Calculated properties

| crystal | symmetry | theory | remark | result |
|---|---|---|---|---|
| monoclinic Co2Nd5O12 | C2/m, No. 12 | HSE06 | 4f moments left out | site magnetic moment (max.) 1.71 μ_B; saturation magnetic polarisation Js 0.00 T; energy of the lowest non-ferromagnetic order relative to the ferromagnetic state -2 meV per magnetic atom |
| MnPd3Zn12 | P4/mmm | r²SCAN | - | total magnetic moment per atom 0.21 μB/atom |